Simulation summary

La₃SiC₂O₉F₃ (Amm2) by BEEF-vdW (remark: doubtful: it includes the strain energy of another functional's geometry) => formation energy referenced to the P-62m phases of LaCO₃F and LaSiO₃F 11.66 meV atom⁻¹